Relaxed structures from a DFT study of these cases:
- an O vacancy with added H near the interface of amorphous Al2O3 on β-Ga2O3(-201)
- an O vacancy near the interface of amorphous Al2O3 on β-Ga2O3(-201)

They can include metastable forms and reference structures, such as a clean host or a free molecule. Learned potentials proposed many of the starting structures, and made any amorphous part.

A periodic cell (Al48Ga60HO161, charge +1), relaxed in r2SCAN:
270
Lattice="10.5862 0 0 0.3246 10.5813 0 0 0 25.3893" pbc="T T T"
Ga 6.002 8.72 0.127
Al 0.482 9.87 0.065
Ga 3.661 6.692 0.201
Ga 7.822 0.29 0.253
Ga 9.759 2.081 0.447
Ga 1.704 4.175 0.604
O 3.376 4.86 0.814
O 5.434 6.986 0.78
O 7.631 9.202 0.988
O 0.908 2.604 1.088
O 0.382 5.473 1.056
O 8.373 6.176 1.143
O 4.771 9.988 1.099
O 9.619 0.36 1.229
O 6.612 1.563 1.227
O 6.122 4.126 1.22
O 3.836 1.925 1.257
O 8.739 3.45 1.309
O 2.609 7.692 1.309
O 10.495 8.438 1.304
O 1.866 10.404 1.338
Ga 6.407 5.956 2.054
Ga 8.678 8.105 2.146
Ga 2.061 1.58 2.245
Ga 4.312 3.815 2.153
Ga 3.233 9.277 2.17
Ga 1.039 7.207 2.292
Ga 5.038 0.831 2.442
Ga 7.256 2.947 2.526
Ga 9.357 4.984 2.483
Ga 10.859 10.103 2.691
O 2.699 3.258 3.118
O 7.114 7.425 3.118
O 4.912 5.362 3.169
O 3.313 0.402 3.32
O 9.886 6.72 3.26
O 5.482 2.564 3.352
O 7.655 4.669 3.365
O 2.063 6.038 3.436
O 4.29 8.216 3.426
O 1.484 8.826 3.441
O 0.634 1.082 3.516
O 10.501 3.929 3.538
O 9.258 9.442 3.477
O 6.46 10.294 3.49
O 8.345 1.777 3.551
Ga 3.759 6.539 3.998
Ga 5.987 8.578 4.027
Ga 1.623 4.38 4.098
Ga 7.8 0.121 4.151
Ga 10.013 2.275 4.171
Ga 9.747 6.898 5.135
Ga 3.188 0.531 5.182
Ga 5.374 2.661 5.228
Ga 7.56 4.783 5.232
Ga 1.38 8.958 5.29
O 4.898 0.964 5.716
O 7.087 3.082 5.731
O 9.272 5.213 5.721
O 0.847 7.276 5.747
O 3.072 9.437 5.76
O 4.21 3.861 5.939
O 1.48 4.497 5.948
O 6.4 5.98 5.941
O 3.655 6.626 5.886
O 8.601 8.068 5.948
O 5.865 8.728 5.901
O 7.691 0.277 5.988
O 2.056 1.735 5.968
O 9.868 2.402 6.005
O 10.789 10.183 5.984
Ga 0.502 1.147 7.002
Ga 8.107 2.036 7.024
Ga 2.675 3.265 6.992
Ga 10.284 4.157 7.006
Ga 4.848 5.397 6.954
Ga 1.891 6.246 6.984
Ga 7.052 7.502 6.966
Ga 4.097 8.365 6.966
Ga 9.23 9.6 6.992
Ga 6.258 10.493 6.982
O 9.316 0.787 8.009
O 6.544 1.458 7.999
O 0.915 2.91 8.002
O 8.724 3.585 8.012
O 3.103 5.032 7.993
O 0.344 5.669 8.017
O 5.28 7.135 7.979
O 2.522 7.794 7.966
O 7.462 9.242 7.991
O 4.718 9.903 7.984
O 1.547 0.071 8.215
O 3.728 2.196 8.203
O 5.895 4.325 8.199
O 8.085 6.43 8.209
O 10.272 8.531 8.215
Ga 3.241 0.515 8.771
Ga 5.405 2.655 8.797
Ga 7.573 4.773 8.811
Ga 9.774 6.861 8.801
Ga 1.378 8.973 8.785
Ga 9.201 0.913 9.87
Ga 0.794 3.046 9.866
Ga 2.985 5.154 9.868
Ga 5.178 7.257 9.852
Ga 7.354 9.367 9.859
O 0.315 1.356 10.409
O 2.499 3.468 10.403
O 4.682 5.586 10.429
O 6.871 7.686 10.42
O 9.046 9.808 10.415
O 3.126 0.643 10.626
O 8.041 2.119 10.625
O 10.217 4.244 10.626
O 4.007 8.445 10.608
O 1.258 9.095 10.638
O 6.189 10.579 10.601
O 5.299 2.778 10.654
O 7.474 4.897 10.673
O 1.828 6.345 10.654
O 9.669 6.993 10.663
Ga 1.358 0.281 11.634
Ga 6.487 1.531 11.64
Ga 4.646 9.986 11.618
Ga 3.537 2.412 11.665
Ga 8.672 3.66 11.656
Ga 5.704 4.532 11.71
Ga 0.264 5.767 11.682
Ga 7.896 6.632 11.714
Ga 2.46 7.874 11.657
Ga 10.089 8.737 11.67
O 1.993 1.809 12.642
O 10.712 10.286 12.634
O 4.741 1.172 12.708
O 6.935 3.296 12.732
O 4.134 3.957 12.666
O 6.329 6.068 12.706
O 8.533 8.174 12.667
O 2.884 9.611 12.663
O 7.524 0.451 12.832
O 9.718 2.585 12.833
O 1.305 4.681 12.847
O 9.122 5.41 12.772
O 0.691 7.531 12.778
O 5.685 8.914 12.824
O 3.466 6.845 12.939
Ga 9.223 0.905 13.344
Ga 0.828 3.004 13.388
Ga 7.369 9.354 13.403
Ga 2.972 5.152 13.455
Ga 5.162 7.274 13.457
Al 2.805 9.727 14.431
Al 4.68 1.207 14.509
Al 6.891 3.374 14.526
Al 9.146 5.48 14.596
Al 0.575 7.629 14.591
O 4.463 10.15 14.941
O 6.308 1.753 15.001
O 1.308 0.238 15.143
O 8.546 3.858 15.086
O 0.197 5.961 15.111
O 2.182 8.224 15.147
O 9.096 0.981 15.184
O 0.75 2.913 15.218
O 5.669 4.521 15.202
O 7.273 9.486 15.245
O 3.538 2.305 15.345
O 2.888 5.042 15.265
O 8.02 6.667 15.308
O 5.338 7.369 15.303
O 10 8.743 15.387
Al 6.437 6.064 15.906
Al 1.875 1.711 15.995
Al 7.322 0.654 16.098
Al 4.073 3.89 16.089
Al 9.654 2.712 16.207
Al 5.573 9.047 16.153
Al 10.512 10.341 16.163
Al 1.366 5.139 16.433
Al 8.471 8.282 16.406
Al 2.365 8.293 16.948
O 5.672 0.118 17.069
O 0.124 1.36 17.122
O 7.987 2.214 17.098
O 10.483 4.159 17.18
O 8.744 10.181 17.221
O 1.52 6.768 17.334
O 6.759 8.065 17.32
O 3.967 9.042 17.256
O 2.654 4.158 17.431
O 6.931 5.228 17.378
O 1.06 9.434 17.442
O 2.631 1.032 17.535
O 5.1 3.494 17.663
O 9.313 7.174 17.691
Al 4.116 0.137 17.911
Al 6.976 3.392 18.078
Al 1.111 0.405 18.256
Al 8.204 5.931 18.343
Al 3.817 4.093 18.719
Al 0.334 7.403 18.65
Al 7.804 0.555 18.78
Al 10.217 4.092 18.906
O 8.463 4.245 18.982
Al 6.631 8.269 19.085
O 6.632 1.922 19.192
O 10.71 5.733 19.539
O 2.133 7.884 19.62
O 4.384 0.435 19.67
O 4.198 5.525 19.681
O 7.456 6.788 19.702
O 4.936 8.322 19.705
O 7.556 9.63 19.68
O 1.194 0.169 19.932
O 9.144 0.677 19.886
O 0.459 2.87 19.878
O 10.323 8.57 19.884
O 3.507 2.937 20.029
Al 3.635 7.149 20.108
Al 5.229 2.047 20.3
Al 1.946 3.07 20.83
Al 1.262 9.078 20.81
Al 9.068 9.571 20.804
Al 4.428 9.693 20.784
Al 10.553 1.252 20.855
O 5.85 3.693 21.057
Al 0.311 5.819 21.28
Al 5.027 5.268 21.369
Al 7.96 6.474 21.363
O 1.639 4.656 21.691
O 9.197 5.188 21.782
O 4.105 6.841 21.806
O 2.931 9.42 21.761
O 8.652 7.996 21.88
O 10.649 10.199 21.868
O 5.411 1.445 22.003
O 1.568 1.83 21.972
O 0.897 7.316 21.977
O 6.418 6.196 22.12
O 5.569 9.293 22.067
O 9.483 2.148 22.277
O 8.185 10.487 22.347
Al 6.187 0.033 22.737
Al 5.573 3.087 22.806
Al 8.797 3.679 22.772
O 4.249 4.367 22.789
Al 5.49 7.634 22.833
Al 9.39 0.498 23.166
Al 2.622 4.777 23.194
Al 3.116 9.419 23.549
O 7.221 3.556 23.611
Al 8.633 8.288 23.624
Al 1.713 1.71 23.697
Al 0.993 7.386 23.705
O 6.932 7.982 23.986
O 3.042 0.547 24.108
H 0.154 4.004 24.074
O 1.844 3.471 24.168
O 9.794 4.243 24.241
O 2.215 6.173 24.203
O 9.876 7.03 24.197
O 4.282 8.176 24.183
O 1.559 8.938 24.271
O 0.245 0.956 24.353
O 9.507 9.656 24.36
O 5.17 2.464 24.458
O 6.182 10.537 24.484
Al 4.456 0.963 25.174
Al 6.639 2.985 25.297
Al 9.588 5.739 25.327

A periodic cell (Al48Ga60HO161, charge +3), relaxed in HSE06:
270
Lattice="10.5862 0 0 0.3246 10.5813 0 0 0 25.3893" pbc="T T T"
Al 0.432 9.986 0.045
Ga 3.641 6.693 0.25
Ga 5.902 8.674 0.157
Ga 7.742 0.094 0.401
Ga 1.709 4.321 0.42
Ga 9.973 2.384 0.489
O 3.387 4.888 0.836
O 5.404 6.968 0.815
O 6.954 1.715 0.877
O 9.488 0.606 1.033
O 7.55 9.073 1.037
O 1.085 2.712 1.06
O 0.397 5.556 1.056
O 4.728 9.996 1.082
O 6.121 4.14 1.22
O 8.374 6.188 1.203
O 3.924 1.907 1.297
O 2.546 7.743 1.267
O 10.443 8.598 1.302
O 1.777 10.482 1.316
O 8.873 3.505 1.448
Ga 6.409 5.96 2.111
Ga 4.298 3.832 2.181
Ga 8.656 8.055 2.215
Ga 3.14 9.289 2.192
Ga 2.039 1.646 2.301
Ga 1.011 7.225 2.271
Ga 7.307 2.964 2.448
Ga 4.888 0.806 2.557
Ga 9.367 5.034 2.563
Ga 10.809 10.137 2.641
O 2.755 3.235 3.199
O 4.904 5.36 3.187
O 7.09 7.42 3.176
O 3.21 0.39 3.346
O 5.54 2.516 3.288
O 9.89 6.787 3.276
O 0.535 1.141 3.423
O 7.638 4.687 3.371
O 2.068 6.054 3.413
O 4.268 8.222 3.394
O 1.455 8.867 3.412
O 9.198 9.534 3.393
O 6.44 10.295 3.424
O 8.309 1.799 3.544
O 10.531 3.96 3.567
Ga 3.75 6.552 4.013
Ga 5.953 8.589 4.039
Ga 1.651 4.402 4.112
Ga 7.752 0.164 4.166
Ga 9.964 2.322 4.184
Ga 3.173 0.528 5.25
Ga 5.386 2.667 5.2
Ga 7.549 4.79 5.246
Ga 9.757 6.9 5.19
Ga 1.37 8.967 5.282
O 4.907 0.958 5.651
O 7.086 3.085 5.719
O 9.272 5.208 5.702
O 0.868 7.278 5.727
O 3.07 9.416 5.739
O 4.224 3.851 5.932
O 3.663 6.626 5.888
O 8.602 8.083 5.946
O 5.861 8.741 5.895
O 7.673 0.28 5.988
O 2.034 1.74 5.967
O 9.854 2.408 6.009
O 1.495 4.506 5.954
O 6.401 5.987 5.956
O 10.781 10.19 5.971
Ga 0.486 1.152 7.013
Ga 8.095 2.05 7.039
Ga 2.674 3.273 6.993
Ga 10.28 4.16 7.019
Ga 4.85 5.394 6.959
Ga 1.895 6.248 6.996
Ga 7.048 7.511 6.975
Ga 4.089 8.363 6.982
Ga 9.227 9.608 6.999
Ga 6.252 10.501 6.988
O 4.696 9.929 7.949
O 9.306 0.789 8.007
O 6.524 1.471 7.979
O 0.908 2.913 8.004
O 8.711 3.6 8.001
O 3.109 5.031 7.994
O 0.332 5.685 7.995
O 5.28 7.147 7.984
O 2.515 7.799 7.96
O 7.456 9.247 7.991
O 1.543 0.067 8.205
O 3.725 2.192 8.188
O 5.896 4.327 8.201
O 8.089 6.434 8.206
O 10.274 8.531 8.21
Ga 3.229 0.523 8.778
Ga 5.394 2.663 8.797
Ga 7.568 4.784 8.818
Ga 9.772 6.867 8.81
Ga 1.376 8.975 8.791
Ga 9.219 0.892 9.877
Ga 0.808 3.027 9.874
Ga 3.004 5.135 9.876
Ga 5.196 7.238 9.862
Ga 7.372 9.345 9.867
O 0.331 1.336 10.407
O 2.516 3.447 10.398
O 4.7 5.567 10.429
O 6.888 7.666 10.425
O 9.063 9.787 10.415
O 3.139 0.624 10.629
O 8.062 2.092 10.641
O 10.236 4.221 10.639
O 4.026 8.423 10.619
O 1.278 9.077 10.643
O 6.209 10.551 10.615
O 5.313 2.757 10.654
O 7.491 4.88 10.678
O 1.849 6.32 10.666
O 9.686 6.973 10.669
Ga 1.376 0.262 11.642
Ga 6.5 1.511 11.636
Ga 4.66 9.965 11.617
Ga 3.55 2.397 11.669
Ga 8.686 3.642 11.657
Ga 5.718 4.513 11.717
Ga 0.281 5.745 11.684
Ga 7.912 6.61 11.725
Ga 2.479 7.852 11.66
Ga 10.107 8.715 11.675
O 2.003 1.794 12.642
O 10.726 10.27 12.63
O 4.753 1.154 12.708
O 6.948 3.278 12.737
O 4.146 3.941 12.663
O 6.343 6.049 12.709
O 8.545 8.158 12.665
O 2.909 9.596 12.675
O 7.531 0.436 12.848
O 9.727 2.572 12.846
O 9.137 5.388 12.787
O 0.709 7.511 12.779
O 5.686 8.9 12.846
O 1.317 4.663 12.859
O 3.482 6.826 12.95
Ga 9.236 0.888 13.323
Ga 0.839 2.987 13.385
Ga 7.376 9.333 13.389
Ga 2.986 5.132 13.453
Ga 5.178 7.25 13.459
Al 2.847 9.698 14.439
Al 4.702 1.193 14.496
Al 6.909 3.349 14.526
Al 9.172 5.443 14.606
Al 0.603 7.597 14.583
O 6.327 1.724 15.01
O 4.5 10.148 14.993
O 8.561 3.821 15.118
O 0.221 5.936 15.125
O 2.211 8.196 15.147
O 1.34 0.198 15.157
O 9.119 0.947 15.176
O 0.767 2.87 15.219
O 5.694 4.49 15.219
O 7.29 9.463 15.243
O 3.566 2.286 15.345
O 2.905 5.016 15.264
O 8.052 6.631 15.329
O 5.374 7.342 15.308
O 10.031 8.706 15.389
Al 6.463 6.031 15.911
Al 7.392 0.612 16.017
Al 1.913 1.686 15.97
Al 4.09 3.872 16.088
Al 10.552 10.302 16.142
Al 9.69 2.675 16.209
Al 5.62 9.003 16.159
Al 1.393 5.12 16.432
Al 8.506 8.236 16.399
Al 2.394 8.257 16.933
O 0.138 1.316 17.122
O 7.98 2.127 17.134
O 5.783 0.069 17.184
O 10.511 4.125 17.187
O 8.78 10.127 17.199
O 6.787 8.022 17.331
O 4.003 9.008 17.265
O 2.679 4.149 17.431
O 6.938 5.206 17.398
O 1.545 6.745 17.357
O 1.091 9.389 17.445
O 2.672 1.001 17.518
O 5.114 3.473 17.679
O 9.327 7.147 17.705
Al 4.151 0.099 17.901
Al 6.978 3.371 18.072
Al 1.161 0.369 18.206
Al 8.209 5.914 18.358
Al 7.635 0.495 18.596
Al 0.334 7.39 18.646
Al 3.833 4.096 18.715
Al 10.222 4.094 18.901
O 8.469 4.219 18.984
Al 6.63 8.233 19.084
O 6.617 1.905 19.222
O 10.676 5.733 19.568
O 4.357 0.416 19.668
O 4.194 5.531 19.683
O 7.483 6.778 19.736
O 2.102 7.871 19.652
O 4.939 8.313 19.726
O 7.58 9.608 19.658
O 1.093 0.162 19.887
O 8.99 0.916 19.885
O 0.458 2.882 19.893
O 10.28 8.578 19.888
O 3.493 2.935 20.02
Al 3.619 7.146 20.109
Al 5.183 2.039 20.28
H 8.407 1.51 20.388
Al 1.95 3.099 20.827
Al 1.232 9.062 20.792
Al 8.99 9.451 20.847
Al 4.405 9.686 20.792
Al 0.042 1.289 20.854
O 5.819 3.684 21.033
Al 0.296 5.804 21.307
Al 5.026 5.276 21.353
Al 7.953 6.442 21.405
O 1.654 4.672 21.669
O 4.081 6.851 21.808
O 2.883 9.434 21.752
O 10.591 10.205 21.803
O 1.539 1.827 21.947
O 9.204 5.189 21.884
O 5.359 1.432 21.986
O 0.838 7.308 22.023
O 8.602 7.992 21.956
O 6.396 6.203 22.134
O 5.523 9.303 22.099
O 8.14 10.546 22.25
O 9.418 2.149 22.251
Al 6.155 0.044 22.733
Al 5.52 3.074 22.752
O 4.265 4.412 22.77
Al 5.438 7.633 22.835
Al 8.861 3.693 22.927
Al 9.369 0.497 23.051
Al 2.632 4.798 23.161
Al 3.04 9.414 23.545
O 7.181 3.441 23.602
Al 1.7 1.756 23.685
Al 8.56 8.251 23.713
Al 0.922 7.367 23.754
O 6.851 7.991 24.015
O 2.982 0.529 24.119
O 2.003 3.451 24.129
O 2.161 6.147 24.233
O 4.219 8.183 24.197
O 1.433 8.985 24.234
O 0.14 1.072 24.309
O 9.804 7.03 24.279
O 5.02 2.482 24.407
O 9.288 9.809 24.37
O 5.94 0.016 24.512
O 9.685 4.073 24.463
Al 4.419 0.952 25.173
Al 6.437 3.089 25.22
Al 9.54 5.63 25.355

A periodic cell (Al48Ga60HO161, charge +1), relaxed in HSE06:
270
Lattice="10.5862 0 0 0.3246 10.5813 0 0 0 25.3893" pbc="T T T"
Al 0.435 9.91 0.024
Ga 5.944 8.692 0.096
Ga 3.645 6.685 0.22
Ga 7.745 0.188 0.334
Ga 9.913 2.257 0.331
Ga 1.662 4.272 0.428
O 5.417 6.97 0.782
O 8.402 3.18 0.941
O 3.327 4.9 0.86
O 7.59 9.111 0.989
O 9.523 0.505 1.099
O 0.933 2.725 1.11
O 0.362 5.532 1.097
O 4.738 9.978 1.096
O 6.56 1.437 1.225
O 3.825 1.933 1.25
O 6.065 4.107 1.243
O 8.382 6.061 1.165
O 2.587 7.736 1.285
O 10.457 8.53 1.318
O 1.794 10.46 1.311
Ga 6.383 5.93 2.042
Ga 4.279 3.815 2.131
Ga 2.06 1.638 2.231
Ga 8.659 8.144 2.199
Ga 3.196 9.314 2.163
Ga 1.033 7.26 2.264
Ga 5.023 0.809 2.419
Ga 7.212 2.902 2.48
Ga 9.365 5.166 2.57
Ga 10.821 10.174 2.612
O 7.105 7.399 3.124
O 2.715 3.25 3.171
O 4.901 5.358 3.18
O 3.28 0.408 3.302
O 5.475 2.537 3.343
O 7.695 4.615 3.329
O 9.87 6.838 3.3
O 2.034 6.077 3.433
O 4.269 8.216 3.414
O 1.457 8.887 3.409
O 9.229 9.539 3.427
O 0.585 1.14 3.454
O 8.322 1.806 3.536
O 10.464 3.962 3.467
O 6.437 10.277 3.496
Ga 3.742 6.543 3.99
Ga 5.964 8.563 4.023
Ga 1.603 4.402 4.056
Ga 7.756 0.165 4.158
Ga 9.98 2.315 4.154
Ga 3.183 0.536 5.17
Ga 5.36 2.664 5.21
Ga 7.552 4.779 5.207
Ga 9.748 6.929 5.196
Ga 1.369 8.991 5.258
O 4.888 0.969 5.706
O 7.072 3.09 5.719
O 9.268 5.223 5.679
O 0.856 7.308 5.74
O 3.061 9.444 5.743
O 4.213 3.859 5.95
O 1.466 4.503 5.914
O 6.409 5.977 5.94
O 3.652 6.626 5.881
O 5.854 8.724 5.897
O 7.676 0.297 5.99
O 2.05 1.732 5.965
O 9.86 2.423 5.985
O 8.589 8.099 5.957
O 10.779 10.197 5.984
Ga 4.845 5.401 6.947
Ga 0.494 1.159 6.993
Ga 8.089 2.055 7.024
Ga 2.664 3.272 6.974
Ga 10.279 4.168 6.99
Ga 1.893 6.259 6.973
Ga 7.037 7.514 6.968
Ga 4.085 8.374 6.959
Ga 9.22 9.626 7.002
Ga 6.243 10.508 6.986
O 9.304 0.809 8.004
O 6.525 1.48 7.989
O 0.903 2.925 7.991
O 8.709 3.611 7.984
O 3.086 5.039 7.985
O 0.324 5.695 7.977
O 5.272 7.143 7.975
O 2.515 7.806 7.957
O 7.448 9.261 7.992
O 4.699 9.918 7.968
O 1.536 0.08 8.211
O 3.714 2.205 8.2
O 5.888 4.336 8.201
O 8.083 6.441 8.2
O 10.266 8.543 8.211
Ga 3.228 0.527 8.769
Ga 5.387 2.67 8.797
Ga 7.564 4.788 8.808
Ga 9.767 6.875 8.802
Ga 1.372 8.983 8.782
Ga 9.202 0.913 9.873
Ga 0.796 3.044 9.862
Ga 2.985 5.152 9.866
Ga 5.178 7.254 9.853
Ga 7.353 9.367 9.865
O 0.317 1.355 10.397
O 2.499 3.466 10.395
O 4.681 5.582 10.42
O 6.873 7.682 10.409
O 9.049 9.807 10.405
O 3.127 0.637 10.625
O 8.044 2.114 10.634
O 10.222 4.239 10.63
O 4.013 8.437 10.621
O 1.262 9.091 10.636
O 6.192 10.573 10.615
O 5.299 2.774 10.655
O 7.479 4.895 10.669
O 1.833 6.337 10.665
O 9.674 6.991 10.66
Ga 1.358 0.28 11.634
Ga 6.486 1.53 11.648
Ga 4.646 9.984 11.626
Ga 3.536 2.412 11.669
Ga 8.672 3.658 11.658
Ga 5.702 4.531 11.714
Ga 0.264 5.764 11.687
Ga 7.894 6.632 11.716
Ga 2.462 7.871 11.664
Ga 10.09 8.737 11.672
O 1.985 1.814 12.628
O 10.705 10.294 12.618
O 4.737 1.173 12.714
O 6.934 3.299 12.736
O 4.127 3.964 12.655
O 6.323 6.073 12.692
O 8.525 8.181 12.652
O 2.882 9.61 12.666
O 7.525 0.448 12.836
O 9.718 2.58 12.832
O 9.123 5.414 12.772
O 0.688 7.535 12.784
O 5.686 8.911 12.831
O 1.303 4.677 12.853
O 3.468 6.842 12.95
Ga 9.221 0.904 13.35
Ga 0.825 3.001 13.392
Ga 7.368 9.355 13.412
Ga 2.969 5.149 13.461
Ga 5.164 7.272 13.465
Al 2.808 9.72 14.436
Al 4.683 1.199 14.519
Al 6.897 3.369 14.536
Al 9.154 5.478 14.598
Al 0.576 7.627 14.6
O 4.464 10.142 14.942
O 6.311 1.747 15.002
O 1.311 0.228 15.144
O 8.557 3.857 15.079
O 0.204 5.959 15.115
O 9.101 0.968 15.187
O 0.75 2.892 15.218
O 5.678 4.517 15.212
O 2.18 8.222 15.154
O 2.889 5.024 15.267
O 8.031 6.66 15.316
O 5.355 7.363 15.307
O 7.279 9.479 15.253
O 3.542 2.295 15.358
O 10.002 8.738 15.399
Al 6.45 6.059 15.918
Al 1.874 1.695 16.002
Al 7.326 0.654 16.109
Al 4.078 3.882 16.103
Al 9.661 2.708 16.209
Al 5.582 9.04 16.162
Al 10.516 10.337 16.168
Al 1.382 5.138 16.445
Al 8.477 8.274 16.42
Al 2.361 8.294 16.955
O 5.668 0.106 17.067
O 0.129 1.352 17.122
O 7.992 2.225 17.076
O 10.507 4.149 17.185
O 8.74 10.182 17.23
O 1.524 6.767 17.342
O 6.768 8.05 17.329
O 3.969 9.032 17.259
O 2.682 4.17 17.44
O 6.942 5.222 17.385
O 1.061 9.435 17.445
O 2.63 1.018 17.541
O 5.115 3.49 17.67
O 9.323 7.163 17.702
Al 4.117 0.123 17.915
Al 6.989 3.379 18.079
Al 1.109 0.399 18.264
Al 8.217 5.918 18.347
Al 3.839 4.086 18.731
Al 0.342 7.378 18.671
Al 7.805 0.519 18.802
Al 10.23 4.081 18.911
O 8.479 4.235 18.974
Al 6.642 8.236 19.098
O 6.643 1.898 19.181
O 10.721 5.714 19.559
O 2.141 7.868 19.633
O 4.391 0.418 19.674
O 4.211 5.518 19.689
O 7.485 6.767 19.715
O 4.945 8.304 19.712
O 7.566 9.596 19.685
O 1.188 0.152 19.936
O 9.149 0.644 19.893
O 0.466 2.853 19.875
O 10.335 8.546 19.901
O 3.515 2.918 20.023
Al 3.641 7.134 20.121
Al 5.245 2.039 20.305
Al 1.955 3.043 20.822
Al 1.267 9.067 20.815
Al 9.073 9.539 20.813
Al 4.427 9.677 20.784
Al 10.549 1.241 20.866
O 5.855 3.679 21.032
Al 0.346 5.787 21.303
Al 5.052 5.254 21.365
Al 7.998 6.437 21.378
O 1.688 4.629 21.68
O 9.258 5.18 21.84
O 4.115 6.826 21.813
O 2.931 9.407 21.764
O 8.669 7.969 21.898
O 10.648 10.181 21.881
O 5.434 1.444 22.011
O 1.562 1.805 21.959
O 0.916 7.285 22.004
O 6.434 6.194 22.099
O 5.553 9.286 22.077
O 9.477 2.126 22.271
O 8.168 10.454 22.314
Al 6.182 0.019 22.737
Al 5.648 3.095 22.807
O 4.319 4.382 22.803
Al 5.495 7.616 22.817
Al 8.942 3.687 22.899
Al 9.342 0.489 23.125
Al 2.671 4.742 23.177
O 7.277 3.577 23.582
Al 8.629 8.251 23.64
Al 3.109 9.411 23.552
Al 1.735 1.719 23.678
Al 0.974 7.356 23.729
O 6.919 7.958 23.983
O 3.049 0.537 24.111
O 2.071 3.396 24.17
O 2.188 6.115 24.227
O 9.86 6.997 24.237
O 4.271 8.158 24.186
O 1.53 8.942 24.263
O 0.193 1.05 24.353
O 9.833 4.098 24.403
O 9.467 9.663 24.356
H 8.138 1.353 24.528
O 5.294 2.456 24.471
O 6.191 10.497 24.492
Al 4.495 0.999 25.163
Al 6.772 3.052 25.301
Al 9.58 5.616 25.294
